Simulation summary

| Formula | Symmetry | Functional | Remark | Voigt–Reuss–Hill shear modulus [GPa] | C11 [GPa] | C12 [GPa] | C33 [GPa] | ν (Hill average) | Longitudinal sound velocity vl (polycrystalline) [km/s] |
|---|---|---|---|---|---|---|---|---|---|
| Ca3Ag2Sn | P4/mmm | PBEsol | doubtful | 23.85 | 66.58 | 30.87 | 62.08 | 0.273 | 3.904 |